Calculated properties

HF on θ-TaN(0001), clean Ta-terminated slab, coverage 1.12 per nm², reacted: split into F (on Ta) and H (on Ta), 1 F-H bond opened by r²SCAN+rVV10 (remark: this method missed its lab check; the surface is metastable, as it has a lower form) -> E_ads for reactive adsorption from the gas phase (negative if exothermic) -3.89 eV
HF on 4H-polytype SiC(0001) whose top Si atoms each carry one OH, intact molecule, surface coverage 1.02 nm^-2 by RPA@PBEsol//r²SCAN+rVV10 (remark: not checked against measurements; an idealized termination) -> electronic adsorption energy ΔE_ads, exothermic negative -0.33 eV
the gas-phase dissociation InHMe2⁻ → InHMe + CH3⁻ by ωB97M-V//ωB97X-D3(BJ) (remark: not checked against measurements) -> dissociation energy D_0 2.98 eV
Gd in place of Al at the 180° domain wall on (21-30) in wurtzite AlN, an IDB* with a kink every 2½ cells, whose step moves those kinks, charge 0, one defect per 82 Å² of wall by LDA on r²SCAN+rVV10 geometries (remark: not checked against measurements) -> defect energy offset between the two domains, magnitude 0.000 eV
reactant complex of the gas-phase abstraction Co(acac)2 + H → Co(CH3C(O)CHC(CH2)O)(acac) + H2, quintet; acac: acetylacetonate by PBE0-D3(BJ)//ωB97X-D3(BJ) (remark: not checked against measurements) -> ΔH(298 K) relative to separated reactants -0.1 kJ/mol
isolated neutral Nb–In atom pair, most stable electronic state found, E = 0 for the dissociated atoms by scalar-relativistic PBE0 (remark: not checked against measurements) -> E_int at R = 1.4 Å 45.30 eV, E_int at R = 1.5 Å 30.54 eV, E_int at R = 1.6 Å 20.59 eV, E_int at R = 1.8 Å 8.999 eV, E_int at R = 2 Å 3.206 eV, E_int at R = 2.2 Å 0.230 eV
adsorbed cyclo-CH2CH2CH2CH2CH2 on the (321) surface of molybdenum by detailed balance with unit sticking on optB88-vdW//rev-vdW-DF2 (remark: the same calculation in rev-vdW-DF2 missed its lab check on binding energies) -> log10 of the thermal desorption rate constant k_des in s⁻¹ at 200 °C 10.1, log10 of the thermal desorption rate constant k_des in s⁻¹ at 300 °C 11.2, log10 of the thermal desorption rate constant k_des in s⁻¹ at 400 °C 12.0
SF4 adsorbed on bare Ge(100), with buckled dimers (p(2×2)), coverage 0.78 per nm², reacted: split into SF2 (on Ge) and 2 × F (on Ge), 2 S-F bonds opened by r²SCAN+rVV10 (remark: this method missed its lab check; other products may be lower) -> E_ads for reactive adsorption from the gas phase (negative if exothermic) -3.09 eV
chain-C6 adsorbed on Al/Ni-terminated NiAl(110), chain-C6: a chain of bare carbon atoms by rev-vdW-DF2 -> net charge of the adsorbed species by Bader analysis -1.96 e, ΔΦ (after minus before adsorption) at one adsorbate per 0.94 nm² 0.08 eV, highest-frequency harmonic mode of the adsorbate 1860 cm^-1
a-InGaZnO4 at a low density of 5.53 g/cm³, In atom (bonded to 5 O; 3.96 Å from the defect) at an O vacancy holding two H (charge +2; as one H on metal and a hydroxyl; the missing O was bonded to 2 In and 2 Zn; nearest metals In at 1.9 Å, In at 2.1 Å, Zn at 2.4 Å, Zn at 3.1 Å and Ga at 3.6 Å) by HSE06 on r²SCAN geometries (remark: such values missed their lab check, which had only other elements; a learned potential made the glass) -> QCC C_Q for In-115 317 MHz
the second intermediate in the aqueous cleavage of the Ge-Ge bond of Ge(OH)3-GeH3 (a cluster model of germanium) by OH⁻, 3 further explicit waters, etchant at 1 mol/L, associative path; at this point: with the bond broken and a new group on the center by ωB97M-V/SMD//B3LYP-D4 -> IAO net charge q(Ge) of the central atom 1.77 e, q_IAO(leaving Ge) -0.38 e
TiN (space group Fm-3m), in biaxial tension in (111), equal strains in the plane, free along its normal by r²SCAN (remark: not checked against measurements; in r2SCAN an instability sets in before the peak) -> biaxial σ_ideal (true stress, first peak) 56.9 GPa, engineering strain at the ideal biaxial strength 18 %, ideal biaxial strength normalised to the biaxial modulus (σ_max/M) 0.094